Simulation summary

Q: What does PET-OMat-S (machine-learned potential) give for a neutral Ca self-interstitial in rhombohedral CaThI6 [R-3] (32-atom simulation cell, with respect to the elemental phases)?
A: The E_f is -0.85 eV.

Q: What does r2SCAN give for an orthorhombic Pd3Se2(100) slab [Cmcm] (t_film = 3.6 Å)?
A: The D(E) averaged from about 0.2 eV below to about 0.2 eV above EF is 0.397 states/eV per atom.